hexagonal Zn3Co in P63/mmc by r²SCAN -> calculated band gap 0.0 eV
WAl in P4/nmm by PBEsol+DMFT at 600 K with a fixed double counting, paramagnetic -> paramagnet's gap by DMFT 0.0 eV, mass enhancement by DMFT 1.07, electronic heat capacity coefficient γ by DMFT, per formula unit 2.2 mJ/(mol K²), instantaneous local moment by DMFT 1.704 μB, lasting local moment by DMFT 0.00 μB